DFT results

Q: What does r2SCAN give for NaP3 [R-3m, no. 166] (remark: doubtful: it includes the strain energy of another functional's geometry)?
A: The formation energy is 0.20 eV/atom.